formula & symmetry & system & functional & volume [Å³/atom] \\
\hline
HfZrGeSiO8 & I-4 & -1.6% biaxial strain in the (001) plane & PBE & 10.2 \\
trigonal Ag1 B2 Li1 Si2 & #164 & - & PET-OMat-S (machine-learned potential) & 13.7 \\